DFT results

Sc-substituted Pbca HfO2 (antipolar orthorhombic), Sc/(all cations) = 6.25%, compensating O vacancy site fraction = 1.56%, coherent with the (001) plane of the polar phase at 0% biaxial strain, in its own most stable orientation, one SQS supercell (Hf30Sc2O63)
functional: r²SCAN+rVV10
remark: not checked against measurements
energy relative to the polar orthorhombic Pca2_1 film: -14.2 meV per formula unit